Simulation summary

Formula & Space group & Case & Functional & Isotropic hyperfine parameter A_iso of ¹⁴N [MHz] & Axial part b of the ¹⁴N hyperfine interaction (A∥ = a_iso + 2b) [MHz] & ¹⁴N nuclear quadrupole coupling constant [MHz] & Voronoi spin population of the atom [electrons] \\
\hline
beta-Si3N4 & P6_3/m & carbon replacing silicon complexed with boron replacing silicon, charge +1, spin 1, about Cs symmetry, nucleus: N with 1 B at 1.57 Å and 2 Si at 1.73 Å, 2.45 Å from the atom with the most spin, mean of 2 alike & PBEsol on HSE06 geometries & 4.80 & 3.19 & -1.80 & 0.121 \\